Compound & Space group & Method & m$_{e}$* (∥ ab) [m_e] \\
\hline
TlGdMo$_{2}$O$_{8}$ & No. 164 & r2SCAN & 1.1 \\
PbMo(BO$_{3}$)$_{2}$ & No. 148 & r²SCAN+U & 1.9 \\